Simulation summary

According to DFT-LDA, K4Ag2SbBi (Amm2, No. 38) has a directional harmonic mean hole mass ⟨1/mh*⟩⁻¹ of 1.217 m₀.

According to PBE+D4, LiAlS2 (R3m, No. 160) (remark: doubtful) has a directional harmonic mean hole mass ⟨1/mh*⟩⁻¹ of 0.905 m₀.

According to GGA-PBE, potassium-site rubidium in K2NaCl3 (P-3m1, No. 164) (1 out of 8) (remark: doubtful: it includes the strain energy of another functional's geometry) has a ΔE_sub of 0.10 eV.

According to revPBE, the (110) surface of HfTi2N2O (I4mm) (6.5 Å film) has a DOS within ~0.2 eV of EF of 0.450 states/eV per atom.

At the r2SCAN meta-GGA level, Al substituting for Ge (site 2 of 3) in W4Ge3Si5 (Amm2) (1 in 6) shows a length of lattice vector a of 3.246 angstrom, a cell length b of 6.499 angstrom, a lattice parameter c of 15.94 angstrom, an average distance from the dopant site to its 10 nearest neighbors of 2.673 angstrom and a ΔV_atom/V_atom of -0.123 %.

According to DFT-LDA, a (1 1 0)-oriented sphalerite-type CdSe surface (film thickness 6.5 Å) (remark: doubtful: it includes the strain energy of another functional's geometry) has a γ_surf of 0.46 J/m^2.

At the GGA-PBE level, a (1 1 0)-oriented elpasolite Cs2KScCl6 surface (film thickness 15.7 Å) shows an ionization potential (IP) of 6.52 eV.

At the MS2 level, a neutral vacant magnesium site (site 2 of 2) in Mg2CdZnO4 (P3m1, No. 156) (32-atom supercell) shows a total spin moment per cell of 1.997 μ_B and a largest local magnetic moment (spin contribution) of 0.459 μ_B.

At the r2SCAN meta-GGA level, titanium-site platinum in Sr2TiFeO6 (P4/mmm, No. 123) (1 out of 4) shows a DOS within ~0.4 eV of EF of 0.087 states/eV per atom, a spin polarization ratio near the Fermi energy of 29.98 % and a largest local magnetic moment (spin contribution) of 3.230 μ_B.

According to GGA-PBE, a (110)-oriented slab of KCl (about 9 Å thick, with cesium in place of the outermost potassium) has a conduction band minimum below the vacuum level of 0.99 eV.

According to GGA-PBE, a neutral vacant osmium site in TiOsP (P31m, No. 157) (vs. pure elements, 27 atoms/cell) (remark: doubtful: it includes the strain energy of another functional's geometry) has a formation enthalpy of 0.43 eV.

At the MACE-MPA-0 (machine-learned potential) level, the (10-10) surface of hcp Pd (P63/mmc) (11.8 Å film) shows a γ_surf of 1.36 J/m^2. Experiment gives Pd (fcc, Fm-3m) a mean surface energy of 2.1 J/m².

According to GGA-PBEsol, a (0 0 1)-oriented BaNi2As2 surface (C2/m, No. 12) (film thickness 4.0 Å) (remark: doubtful) has an electron work function of 4.20 eV.

According to PBE+D3(BJ), a two-dimensional (2D) nanosheet of Ga2TeSe (P63mc, No. 186) (3 layers thick) has an effective mass of electrons of 0.14 m₀.

At the WC level, the (001) surface of ZnBi2O6 (P42/mnm) (14.9 Å film) (remark: doubtful: it includes the strain energy of another functional's geometry) shows a γ_surf of 1.78 J/m^2.

According to GGA-PBEsol, a neutral vacant oxygen site in cubic WO3 (32-atom supercell) (remark: doubtful: the moment doesn't fit the electron count, so bands are partly filled on this k-mesh) has a theoretical largest energy gap near the Fermi level of 0.591 eV and a theoretical electronic gap between occupied and empty levels of 0.000 eV. Experiment gives undoped WO3 (phase not stated) a band gap of 2.8 eV (indirect, approximate).